{"formula": "unsupported 5-cation-layer (111) slab cleaved from ferroelectric o-Hf0.5Zr0.5O2 (Pca21)", "case": "c-axis polarization, alternating hafnium and zirconium planes, HF uptake of 4 per 45 Å² per side", "xc": "r2SCAN+rVV10", "remark": "not checked against measurements", "cation interlayer relaxation Δd_1,2 vs. bulk (counted from the P+ surface) [%]": 3.2, "cation interlayer relaxation Δd_2,3 vs. bulk (counted from the P+ surface) [%]": 0.2, "cation interlayer relaxation Δd_4,5 vs. bulk (counted from the P+ surface) [%]": 0.1}